Computed values

Formula & Space group & Theory & C$_{44}$ [GPa] & Hill-averaged Poisson ratio & v$_L$ (polycrystal) [km s⁻¹] & Isotropic aggregate V$_S$ [km s⁻¹] & Debye temperature (elastic) [K] \\
\hline
rhombohedral Al$_4$YN$_5$ & R$\bar{3}$m, rhombohedral & PET-MAD-S 1.6 (machine-learned potential) & 150.0 & 0.219 & 9.559 & 5.734 & 892.2 \\